a (230)-oriented CdLi$_{2}$S$_{4}$Sn surface (space group Pmn2$_{1}$) was studied in DFT-r2SCAN, where its γ$_{surf}$ equals 0.3 J/m2. Within DFT-r2SCAN, a (201)-oriented Cu$_{8}$Li$_{3}$ surface (space group P$\bar{1}$) is found to have a γ$_{surf}$ of 1.2 J/m2. Within r2SCAN+rVV10, a (01$\bar{1}$8)-oriented HoSbTe$_{3}$ surface (space group R3m) is found to have a γ$_{surf}$ of 0.5 J/m2. Within DFT-r2SCAN, a (010)-oriented F$_{6}$Ga$_{2}$Mn surface (space group Pnma) is found to have a γ$_{surf}$ of 0.4 J/m2. a (01$\bar{1}$2)-oriented Ni$_{3}$S$_{8}$ surface (space group R$\bar{3}$) was studied in r2SCAN+rVV10, where its γ$_{surf}$ equals 0.8 J/m2. Within DFT-r2SCAN, a (010)-oriented Os$_{17}$Zr$_{54}$ surface (space group Immm) is found to have a γ$_{surf}$ of 1.9 J/m2. The (100) surface of CuMg2Nb2O8 (space group C2/c) was studied in DFT-r2SCAN, where its γ$_{surf}$ equals 0.7 J/m2. Within r2SCAN+rVV10, the (10-17) surface of LuBi(BO3)2 (space group R-3) (remark: perhaps lowered by a distortion) is found to have a γ$_{surf}$ of 0.8 J/m2. a (100)-oriented spinel zinc indate surface was studied in DFT-r2SCAN, where its γ$_{surf}$ equals 1.1 J/m2. a (02$\bar{2}$1)-oriented NiSi$_{64}$ surface (space group R$\bar{3}$m) (spin-unpolarized) was studied in DFT-r2SCAN, where its γ$_{surf}$ equals 1.6 J/m2. The (101) surface of CoIr8 (space group I4/mmm) was studied in DFT-r2SCAN, where its γ$_{surf}$ equals 3.0 J/m2. a (0001)-oriented Mg$_{2}$Sr Laves phase surface was studied in DFT-r2SCAN, where its γ$_{surf}$ equals 0.7 J/m2. Within DFT-r2SCAN, a (11$\bar{1}$)-oriented calcium pyrosulfate surface (space group P2$_{1}$/c) is found to have a γ$_{surf}$ of 0.4 J/m2. Within DFT-r2SCAN, the (01-1) surface of Ba4Sn11IrO16 (space group P1) is found to have a γ$_{surf}$ of 0.4 J/m2. Within DFT-r2SCAN, a (101)-oriented As$_{2}$CeRh$_{2}$ surface (space group P4/nmm) is found to have a γ$_{surf}$ of 1.0 J/m2. Within DFT-r2SCAN, a (112)-oriented La$_{2}$Ni$_{4}$Si$_{3}$Zn surface (space group P$\bar{4}$m2) (spin-unpolarized) is found to have a γ$_{surf}$ of 1.3 J/m2. Within DFT-r2SCAN, the (111) surface of Ti16C5N3 (space group Cm) is found to have a γ$_{surf}$ of 2.3 J/m2. Within r2SCAN+rVV10, the (103) surface of Ge2SiSe6 (space group I-42d) is found to have a γ$_{surf}$ of 0.6 J/m2. a (103)-oriented Ag$_{2}$Y surface (space group I4/mmm) was studied in DFT-r2SCAN, where its γ$_{surf}$ equals 1.3 J/m2. Within DFT-r2SCAN, a (102)-oriented ordered Mg$_{0.5}$Cd$_{0.5}$GeP$_{2}$ surface (space group I$\bar{4}$) is found to have a γ$_{surf}$ of 0.8 J/m2. Within DFT-r2SCAN, a (211)-oriented Dy$_{2}$MgSi$_{2}$ surface (space group P4/mbm) is found to have a γ$_{surf}$ of 1.4 J/m2. Within DFT-PBEsol, the (10-10) surface of Ti2GaO (space group P63/mmc) is found to have a γ$_{surf}$ of 1.4 J/m2. Within r2SCAN+rVV10, a (001) slab of pucherite (bismuth vanadate) is found to have a γ$_{surf}$ of 0.7 J/m2. a (105)-oriented Co$_{4}$GeMn$_{3}$ surface (space group I4/mmm) was studied in RPBE, where its γ$_{surf}$ equals 2.1 J/m2. a (10$\bar{2}$)-oriented Ca$_{2}$S$_{5}$Sb$_{2}$ surface (space group P2$_{1}$/c) was studied in r2SCAN+rVV10, where its γ$_{surf}$ equals 0.5 J/m2. Within DFT-r2SCAN, a (401)-oriented HfNTi$_{3}$ surface (space group C2/m) is found to have a γ$_{surf}$ of 2.1 J/m2. Within r2SCAN+rVV10, a (100)-oriented SbTe$_{6}$Tl$_{9}$ surface (space group I4) (remark: perhaps lowered by a distortion) is found to have a γ$_{surf}$ of 0.3 J/m2. Within DFT-r2SCAN, a (0001)-oriented Bi$_{3}$CuZr$_{5}$ surface (space group P6$_{3}$/mcm) is found to have a γ$_{surf}$ of 1.3 J/m2. Within r2SCAN+rVV10, a (20$\bar{1}$)-oriented Nb$_{2}$Te$_{6}$Ti surface (space group C2/m) is found to have a γ$_{surf}$ of 0.2 J/m2. Within DFT-r2SCAN, a (321)-oriented Sb$_{3}$Y$_{4}$ surface (space group I$\bar{4}$3d) is found to have a γ$_{surf}$ of 1.0 J/m2. Within DFT-r2SCAN, a (103)-oriented BeCu$_{7}$ surface (space group P4/mmm) is found to have a γ$_{surf}$ of 1.7 J/m2. The (010) surface of Ac4InTe3 (space group Cmmm) was studied in DFT-r2SCAN, where its γ$_{surf}$ equals 0.5 J/m2.